{"formula": "NbMoSn2S8", "sg": "Pmm2", "case": "Ti substituting for Sn (site 2 of 2), 1 in 4", "xc": "BEEF-vdW", "substitution energy [eV]": -2.97}